We ran DD-PBE0 on HSE06 geometries on N on O's site in bixbyite In2O3 (space group Ia-3) (charge +3, spin 1, about C1 symmetry, nucleus: In with 5 O at 2.09 to 2.17 Å, 2.58 Å from the atom with the most spin) (remark: the isotropic part lacks core polarization) and found that its isotropic ¹¹⁵In hyperfine coupling a is -30.9 MHz and its axial ¹¹⁵In hyperfine coupling b (A∥ = a + 2b) is 4.64 MHz.